{"compound": "Ac₂MgMnO₆", "space_group": "Fm3̄m", "method": "r2SCAN+U", "effective mass of electrons [m_e]": 1.20}
{"compound": "Rb₅O₂Cl", "space_group": "I4/mcm", "method": "r2SCAN+rVV10", "effective mass of electrons [m_e]": 0.42}
{"compound": "ordered RbI₀.₅Cl₀.₅", "space_group": "R3̄m", "method": "r2SCAN+rVV10", "effective mass of electrons [m_e]": 0.39}
{"compound": "C₁₃H₁₂ClNO", "space_group": "P1̄", "method": "r2SCAN+rVV10", "effective mass of electrons [m_e]": 2.90}
{"compound": "c-Zr3N4", "space_group": "I-43d", "method": "r2SCAN", "effective mass of electrons [m_e]": 0.43}
{"compound": "ordered Sr₀.₅Ca₀.₅CuO₂", "space_group": "Amm2", "method": "r2SCAN", "effective mass of electrons [m_e]": 3.10}
{"compound": "KTaSBr₄", "space_group": "C2", "method": "r2SCAN+rVV10", "effective mass of electrons [m_e]": 1.40}
{"compound": "Ga₂O₃", "space_group": "R3̄", "method": "r2SCAN", "effective mass of electrons [m_e]": 0.27, "experimental value": "Ga2O3 (β, C2/m): electron mass = 0.28 m_e"}
{"compound": "AgMgPO4", "space_group": "P-1", "method": "r2SCAN", "effective mass of electrons [m_e]": 0.60}
{"compound": "Rb5PSe4F2", "space_group": "Amm2", "method": "r2SCAN+rVV10", "effective mass of electrons [m_e]": 0.93}
{"compound": "RbMoBr₃Cl₃", "space_group": "Cm", "method": "r2SCAN+U+rVV10", "effective mass of electrons [m_e]": 1.80}
{"compound": "CsSrBrCl₂", "space_group": "P4/mmm", "method": "r2SCAN+rVV10", "effective mass of electrons [m_e]": 0.40}
{"compound": "CaEu(OH)₂Br₂", "space_group": "P3m1", "method": "r2SCAN", "effective mass of electrons [m_e]": 0.38}
{"compound": "C₆H₈MnN₁₀O₂", "space_group": "Aea2", "method": "r2SCAN+rVV10", "effective mass of electrons [m_e]": 6.80}
{"compound": "Li₄AuI₅", "space_group": "R3m", "method": "r2SCAN+rVV10", "effective mass of electrons [m_e]": 0.28}
{"compound": "Te₃Br", "space_group": "P1̄", "method": "r2SCAN+rVV10", "effective mass of electrons [m_e]": 0.37}